Calculations on a Zn atom (bonded to 4 O; 2.98 Å from the defect) at interstitial H (charge -1; as a hydroxyl; nearest metals Ga at 2.5 Å, Ga at 2.5 Å, Zn at 2.6 Å, Zn at 3.0 Å and In at 3.3 Å) in amorphous-phase InGaZnO₄ with DFT (r2SCAN) (remark: not checked against measurements; a learned potential made the glass; it may ionize in a larger cell; metals trap two of the electrons, and in HSE06 such forms are almost never as stable as charge +1; includes a lasting rearrangement of the glass; without the cell's charged background, about 0.2 eV higher per unit of positive charge; with the core hole its sign may differ) yield an initial-state Zn 1s binding-energy shift (relative to its element's mean in the defect-free film) of -0.19 eV and an initial-state Zn 1s binding-energy shift (relative to the same atom without the defect) of -0.32 eV.
With DFT (r2SCAN), we obtain for a Zn atom (bonded to 5 O; to 4 O without the defect; 3.22 Å from the defect) at an O vacancy (charge 0; the missing O was bonded to 3 In and 1 Ga; nearest metals In at 1.5 Å, In at 1.9 Å, Ga at 2.4 Å, In at 2.8 Å and Zn at 3.2 Å) in amorphous InGaZnO_x (In/Ga/Zn molar ratio 2/1/1) (remark: not checked against measurements; a learned potential made the glass; includes a lasting rearrangement of the glass; with the core hole its sign may differ) an initial-state Zn 1s binding-energy shift (relative to its element's mean in the defect-free film) of -0.06 eV and an initial-state Zn 1s binding-energy shift (relative to the same atom without the defect) of -0.29 eV.
Calculations on a Zn atom (bonded to 4 O; 3.78 Å from the defect) at an O vacancy holding two H (charge 0; as two H on metals; the missing O was bonded to 2 In and 2 Zn; nearest metals Zn at 1.9 Å, In at 2.1 Å, In at 2.2 Å, Zn at 3.0 Å and Zn at 3.3 Å) in amorphous indium-zinc oxide (1:2 In:Zn) with DFT (r2SCAN) (remark: not checked against measurements; a learned potential made the glass; with the core hole its sign may differ) yield an initial-state Zn 1s binding-energy shift (relative to its element's mean in the defect-free film) of 0.00 eV and an initial-state Zn 1s binding-energy shift (relative to the same atom without the defect) of -0.04 eV.
Calculations on a Zn atom (neighbours O at 1.91, 1.94, 1.97 and 1.99 Å; nearest metal Ga at 2.85 Å) in amorphous In-Ga-Zn oxide (In:Ga:Zn = 1:2:1) (defect-free, quenched sample 4) with DFT (r2SCAN) (remark: not checked against measurements; a learned potential made the glass) yield an initial-state Zn 1s binding-energy shift (relative to its element's mean in the defect-free film) of -0.24 eV.
Calculations on a Zn atom (bonded to 4 O; 3.61 Å from the defect) at an O vacancy holding one H (charge +1; as H on metal; the missing O was bonded to 4 In; nearest metals In at 1.9 Å, In at 2.3 Å, In at 2.3 Å, In at 2.4 Å and In at 3.8 Å) in amorphous In-Ga-Zn oxide (In:Ga:Zn = 5:1:6) with DFT (r2SCAN) (remark: not checked against measurements; a learned potential made the glass; without the cell's charged background, about 0.2 eV higher per unit of positive charge; with the core hole its sign may differ) yield an initial-state Zn 1s binding-energy shift (relative to its element's mean in the defect-free film) of 0.18 eV and an initial-state Zn 1s binding-energy shift (relative to the same atom without the defect) of 0.10 eV.
With DFT (r2SCAN), we obtain for a Zn atom (bonded to 4 O; 3.01 Å from the defect) at interstitial H (charge +1; as a hydroxyl; nearest metals Zn at 2.3 Å, Zn at 2.4 Å, Zn at 2.5 Å, Zn at 2.7 Å and Zn at 3.0 Å) in amorphous Ga-Zn oxide (Ga:Zn = 1:5) (remark: not checked against measurements; a learned potential made the glass; without the cell's charged background, about 0.2 eV higher per unit of positive charge; with the core hole its sign may differ) an initial-state Zn 1s binding-energy shift (relative to its element's mean in the defect-free film) of 0.36 eV and an initial-state Zn 1s binding-energy shift (relative to the same atom without the defect) of 0.13 eV.
With DFT (r2SCAN), we obtain for a Zn atom (neighbours O at 1.88, 1.89 and 1.97 Å; nearest metal Zn at 2.95 Å; 2.38 Å from the defect) at an O vacancy (charge +2; the missing O was bonded to 1 In and 3 Zn; nearest metals In at 2.0 Å, Zn at 2.4 Å, Zn at 2.4 Å, Zn at 2.5 Å and Zn at 3.1 Å) in amorphous InGaZnO_x (In/Ga/Zn molar ratio 1/1/4) (remark: not checked against measurements; a learned potential made the glass; without the cell's charged background, about 0.2 eV higher per unit of positive charge; with the core hole its sign may differ) an initial-state Zn 1s binding-energy shift (relative to its element's mean in the defect-free film) of 1.34 eV and an initial-state Zn 1s binding-energy shift (relative to the same atom without the defect) of 1.24 eV.
Calculations on a Zn atom (bonded to 5 O; to 4 O without the defect; 3.63 Å from the defect) at an O vacancy (charge 0; the missing O was bonded to 3 In and 1 Ga; nearest metals Ga at 1.6 Å, In at 1.8 Å, In at 2.4 Å, In at 2.7 Å and In at 3.4 Å) in amorphous InGaZnO_x (In/Ga/Zn molar ratio 3/1/1) with DFT (r2SCAN) (remark: not checked against measurements; a learned potential made the glass; with the core hole its sign may differ) yield an initial-state Zn 1s binding-energy shift (relative to its element's mean in the defect-free film) of -0.34 eV and an initial-state Zn 1s binding-energy shift (relative to the same atom without the defect) of -0.22 eV.
With DFT (r2SCAN), we obtain for a Zn atom (bonded to 4 O; 3.16 Å from the defect) at an O vacancy holding one H (charge +1; as H on metal; the missing O was bonded to 1 In and 3 Zn; nearest metals Zn at 1.9 Å, In at 2.1 Å, Zn at 2.3 Å, Zn at 2.8 Å and Zn at 3.2 Å) in amorphous indium-zinc oxide (1:3 In:Zn) (remark: not checked against measurements; a learned potential made the glass; without the cell's charged background, about 0.2 eV higher per unit of positive charge; with the core hole its sign may differ) an initial-state Zn 1s binding-energy shift (relative to its element's mean in the defect-free film) of 0.32 eV and an initial-state Zn 1s binding-energy shift (relative to the same atom without the defect) of 0.01 eV.
With DFT (r2SCAN), we obtain for a Zn atom (bonded to 4 O; 3.73 Å from the defect) at an O vacancy holding one H (charge -1; as H on metal; the missing O was bonded to 1 In and 2 Ga; nearest metals Ga at 1.8 Å, Ga at 1.8 Å, In at 2.1 Å, Ga at 3.6 Å and Ga at 3.6 Å) in amorphous InGaZnO_x (In/Ga/Zn molar ratio 2/3/1) (remark: not checked against measurements; a learned potential made the glass; it may ionize in a larger cell; metals trap two of the electrons, and in HSE06 such forms are almost never as stable as charge +1; without the cell's charged background, about 0.2 eV higher per unit of positive charge; with the core hole its sign may differ) an initial-state Zn 1s binding-energy shift (relative to its element's mean in the defect-free film) of -0.02 eV and an initial-state Zn 1s binding-energy shift (relative to the same atom without the defect) of -0.30 eV.
With DFT (r2SCAN), we obtain for a Zn atom (bonded to 4 O; 2.93 Å from the defect) at an O vacancy (charge 0; the missing O was bonded to 2 In, 1 Ga and 1 Zn; nearest metals In at 1.5 Å, In at 1.7 Å, Ga at 2.3 Å, Zn at 2.9 Å and Ga at 3.4 Å) in amorphous InGaZnO_x (In/Ga/Zn molar ratio 3/1/2) (remark: not checked against measurements; a learned potential made the glass; includes a lasting rearrangement of the glass; with the core hole its sign may differ) an initial-state Zn 1s binding-energy shift (relative to its element's mean in the defect-free film) of 0.10 eV and an initial-state Zn 1s binding-energy shift (relative to the same atom without the defect) of 0.03 eV.
With DFT (r2SCAN), we obtain for a Zn atom (bonded to 4 O; 2.61 Å from the defect) at interstitial H (charge -1; as H on metal; nearest metals Zn at 1.7 Å, Zn at 1.9 Å, Zn at 2.3 Å, Zn at 2.6 Å and Zn at 3.1 Å) in amorphous In-Zn oxide (In:Zn = 1:5) (remark: not checked against measurements; a learned potential made the glass; usually not the lowest form at this charge; without the cell's charged background, about 0.2 eV higher per unit of positive charge; with the core hole its sign may differ) an initial-state Zn 1s binding-energy shift (relative to its element's mean in the defect-free film) of 0.37 eV and an initial-state Zn 1s binding-energy shift (relative to the same atom without the defect) of 0.08 eV.
With DFT (r2SCAN), we obtain for a Zn atom (bonded to 4 O; 3.89 Å from the defect) at an O vacancy (charge +2; the missing O was bonded to 1 In, 1 Ga and 1 Zn; nearest metals Ga at 2.3 Å, Zn at 2.4 Å, In at 2.5 Å, Ga at 2.7 Å and Zn at 3.2 Å) in amorphous InGaZnO_x (In/Ga/Zn molar ratio 1/3/6) (remark: not checked against measurements; a learned potential made the glass; without the cell's charged background, about 0.2 eV higher per unit of positive charge; with the core hole its sign may differ) an initial-state Zn 1s binding-energy shift (relative to its element's mean in the defect-free film) of 0.47 eV and an initial-state Zn 1s binding-energy shift (relative to the same atom without the defect) of 0.43 eV.
With DFT (r2SCAN), we obtain for a Zn atom (bonded to 4 O and 1 H; to 4 O without the defect; 1.86 Å from the defect) at interstitial H (charge -1; as H on metal; nearest metals Zn at 1.6 Å, Zn at 1.9 Å, Zn at 2.1 Å, Zn at 2.3 Å and Zn at 3.0 Å) in amorphous InGaZnO_x (In/Ga/Zn molar ratio 2/1/3) (remark: not checked against measurements; a learned potential made the glass; usually not the lowest form at this charge; without the cell's charged background, about 0.2 eV higher per unit of positive charge; with the core hole its sign may differ) an initial-state Zn 1s binding-energy shift (relative to its element's mean in the defect-free film) of 0.11 eV and an initial-state Zn 1s binding-energy shift (relative to the same atom without the defect) of -0.15 eV.
Calculations on a Zn atom (bonded to 4 O; 3.02 Å from the defect) at an O vacancy holding two H (charge 0; as two H on metals; the missing O was bonded to 1 In and 3 Zn; nearest metals Zn at 1.8 Å, In at 2.1 Å, Zn at 2.1 Å, Zn at 2.6 Å and Zn at 3.5 Å) in amorphous InGaZnO_x (In/Ga/Zn molar ratio 1/1/2) with DFT (r2SCAN) (remark: not checked against measurements; a learned potential made the glass; with the core hole its sign may differ) yield an initial-state Zn 1s binding-energy shift (relative to its element's mean in the defect-free film) of -0.24 eV and an initial-state Zn 1s binding-energy shift (relative to the same atom without the defect) of -0.04 eV.
With DFT (r2SCAN), we obtain for a Zn atom (bonded to 4 O; 2.13 Å from the defect) at an O vacancy holding one H (charge -1; as H on metal; the missing O was bonded to 2 In and 1 Zn; nearest metals In at 1.9 Å, Zn at 2.1 Å, In at 2.2 Å, In at 3.2 Å and Zn at 3.6 Å) in amorphous In-Zn oxide (In:Zn = 1:1) (remark: not checked against measurements; a learned potential made the glass; the structure isn't a minimum in HSE06; it may ionize in a larger cell; metals trap two of the electrons, and in HSE06 such forms are almost never as stable as charge +1; without the cell's charged background, about 0.2 eV higher per unit of positive charge; with the core hole its sign may differ) an initial-state Zn 1s binding-energy shift (relative to its element's mean in the defect-free film) of -0.15 eV and an initial-state Zn 1s binding-energy shift (relative to the same atom without the defect) of 0.03 eV.
Calculations on a Zn atom (bonded to 4 O; to 5 O without the defect; 3.80 Å from the defect) at an O vacancy (charge +2; the missing O was bonded to 2 Ga and 2 Zn; nearest metals Zn at 1.6 Å, Zn at 2.1 Å, Ga at 2.4 Å, Ga at 2.9 Å and Zn at 3.1 Å) in amorphous gallium-zinc oxide (1:2 Ga:Zn) with DFT (r2SCAN) (remark: not checked against measurements; a learned potential made the glass; includes a lasting rearrangement of the glass; without the cell's charged background, about 0.2 eV higher per unit of positive charge; with the core hole its sign may differ) yield an initial-state Zn 1s binding-energy shift (relative to its element's mean in the defect-free film) of 0.30 eV and an initial-state Zn 1s binding-energy shift (relative to the same atom without the defect) of 0.30 eV.
Calculations on a Zn atom (bonded to 4 O; 3.76 Å from the defect) at an O vacancy (charge 0; the missing O was bonded to 2 Ga and 1 Zn; nearest metals Ga at 1.4 Å, Ga at 1.7 Å, Zn at 2.0 Å, Zn at 3.0 Å and In at 3.2 Å) in amorphous InGaZnO_x (In/Ga/Zn molar ratio 2/1/2) with DFT (r2SCAN) (remark: not checked against measurements; a learned potential made the glass; with the core hole its sign may differ) yield an initial-state Zn 1s binding-energy shift (relative to its element's mean in the defect-free film) of 0.18 eV and an initial-state Zn 1s binding-energy shift (relative to the same atom without the defect) of -0.03 eV.
Calculations on a Zn atom (bonded to 5 O; 2.99 Å from the defect) at an O vacancy (charge +2; the missing O was bonded to 2 Ga and 2 Zn; nearest metals Ga at 2.5 Å, Zn at 2.6 Å, Zn at 3.0 Å, Ga at 3.1 Å and Zn at 3.1 Å) in amorphous gallium-zinc oxide (1:1 Ga:Zn) with DFT (r2SCAN) (remark: not checked against measurements; a learned potential made the glass; without the cell's charged background, about 0.2 eV higher per unit of positive charge; with the core hole its sign may differ) yield an initial-state Zn 1s binding-energy shift (relative to its element's mean in the defect-free film) of 0.18 eV and an initial-state Zn 1s binding-energy shift (relative to the same atom without the defect) of 0.23 eV.